Calculated properties

Crystal	System	Functional	Remark	Enthalpy at 298 K relative to the separated reactants [kJ/mol]
reactant complex of the gas-phase abstraction Hf(N(CH3)2)3Cp + OH → Hf(CH3NCH2)(N(CH3)2)2Cp + H2O	2S+1 = 2	r2SCAN-D4//ωB97X-D3(BJ)	not checked against measurements	-238.4
complex between the products Ir(CH3O)3F3 and HF of the gas-phase Ir(CH3O)2F4 + CH3OH protolysis	quartet state	ωB97M-V//ωB97X-D3(BJ)	not checked against measurements; strong spin-orbit coupling is left out	-63.7
reactant complex of the gas-phase oxidative addition Ir(Me-amd)(CO) + SiH2Cl2 → Ir(Me-amd)(SiH2Cl)Cl(CO)	singlet; Me-amd: N,N'-dimethylacetamidinate	ωB97M-V//ωB97X-D3(BJ)	not checked against measurements	-23.3
encounter complex of the gas-phase protolysis AlH(CH3)2 + HN(CH3)2 → AlH(N(CH3)2)(CH3) + CH4	spin multiplicity 1	ωB97M-V//ωB97X-D3(BJ)	not checked against measurements	-121.7
intermediate of the gas-phase oxidative addition NbCp(CO)3 + SiH2Cl2 → NbH(SiHCl2)Cp(CO)3	spin singlet, original and newly formed bonds coexisting	PW6B95-D3(BJ)//ωB97X-D3(BJ)	not checked against measurements	-104.5
the reactant complex of the gas-phase ligand exchange Al(C2H5)2Cl + Zn(C2H5)2 → Al(C2H5)3 + Zn(C2H5)Cl	singlet	PBE0-D3(BJ)//ωB97X-D3(BJ)	not checked against measurements	-59.1
reactant complex of the gas-phase abstraction Cu(dmap)2 + OH → Cu(CH3N(CH2)CH2CH(CH3)O)(dmap) + H2O	singlet; dmap: 1-dimethylamino-2-propoxide	ωB97M-V//ωB97X-D3(BJ)	not checked against measurements	-83.7
the reactant complex of the gas-phase insertion TaH3Cp2 + SiCl2 → TaH2(SiHCl2)Cp2	singlet	PW6B95-D3(BJ)//ωB97X-D3(BJ)	not checked against measurements	-91.8
reactant complex of the gas-phase insertion Mo((CH3)3CN)2Cl2 + SiF2 → Mo((CH3)3CN)2(SiClF2)Cl	spin multiplicity 1	PBE0-D3(BJ)//ωB97X-D3(BJ)	not checked against measurements	-28.9
product complex of the gas-phase protolysis Rh(CH2CHCHCH2)Cp + PH3 → Rh(CH2CHCHCH2)(PH2) + CpH	spin multiplicity 1	ωB97M-V//ωB97X-D3(BJ)	not checked against measurements	35.5
reactant complex of the gas-phase ligand exchange Sb(N(CH3)2)3 + AlCl3 → Sb(N(CH3)2)2Cl + Al(N(CH3)2)Cl2	spin multiplicity 1	ωB97M-V//ωB97X-D3(BJ)	not checked against measurements	-186.5
post-reactive complex for PtF6 + SiCl4 → PtClF5 + SiCl3F (ligand exchange, gas phase)	triplet multiplicity	PW6B95-D3(BJ)//ωB97X-D3(BJ)	not checked against measurements; strong spin-orbit coupling is left out	-164.4
encounter complex in the gas-phase protolytic reaction of Zr(NH2)2F2 with NH3 yielding Zr(NH2)3F and HF	spin multiplicity 1	ωB97M-V//ωB97X-D3(BJ)	not checked against measurements	-73.9
reactant complex of the gas-phase oxidative addition Ir(C2H4)(acac) + CH3OH → IrH(C2H4)(CH3O)(acac)	singlet; acac: acetylacetonate	ωB97M-V//ωB97X-D3(BJ)	not checked against measurements	-124.5
the reactant complex of the gas-phase abstraction Rh(EtCp)(CO)2 + OH → Rh(cyclo[C(CH2CH2)CHCHCHCH])(CO)2 + H2O	doublet	PBE0-D3(BJ)//ωB97X-D3(BJ)	not checked against measurements	-65.3
an intermediate of the gas-phase protolysis Ru(CH3)Cp(CO)2 + CH3CH2OH → Ru(CH3CH2O)Cp(CO)2 + CH4	singlet, in which the incoming O or N is bound to a CO's carbon, off the path	ωB97M-V//ωB97X-D3(BJ)	not checked against measurements	43.4